Computed values

Formula & Symmetry & Functional & Result \\
\hline
CrAs2 & Cmc21 & r2SCAN meta-GGA & a 3.082 angstrom; b-axis lattice constant 11.42 angstrom; lattice constant c 5.219 angstrom; theoretical density 7.297 g/cm^3; average nearest-neighbor distance ⟨d$_{NN}$⟩ 2.439 angstrom; min. internuclear distance 2.422 angstrom \\
ordered Zr$_3$Mo$_{0.5}$W$_{1.5}$ & Amm2 & HSE06 hybrid DFT & calculated band gap E$_g$ 0.00 eV \\